Computed values

LAK on r2SCAN geometries gives a Ga atom (bonded to 4 O; 3.87 Å from the defect) at interstitial H (charge -1; as H on metal; nearest metals Ga at 1.6 Å, Zn at 2.4 Å, Ga at 3.3 Å, Zn at 3.4 Å and Zn at 3.5 Å) in low-density amorphous InGaZnO4 (4.75 g/cm³) (remark: such values missed their lab check; a learned potential made the glass; usually not the lowest form at this charge) a quadrupole coupling C_Q of ⁷¹Ga of 16.8 MHz.